DFT results

[PBEsol] Mo-Ir-Cu-Al compound MoIr2CuAl4 (P4mm): density of states within about 0.2 eV of the Fermi level = 0.518 states/eV per atom, spin polarisation near the Fermi level = 4.52 %, shear modulus (Hill average) = 79.86 GPa, Young's modulus (Hill average) = 210.6 GPa, elastic constant C11 = 271.9 GPa, elastic constant C12 = 170.9 GPa
[PBEsol] yttrium niobate (P2/c): formation energy = -3.30 eV/atom